Simulation summary

r2SCAN on r2SCAN+rVV10 geometries gives intact adsorbed WCl6 on am-HfO2 with a surface OH concentration of 6.7 per nm² (coverage = 0.84/nm2) (remark: one small patch, and a learned potential made the glass; at best metastable, as a reacted form is lower; a bond of the surface opens) a shift of the vacuum level by the adsorbate (relative to the adsorbate-free surface) of 1.59 eV.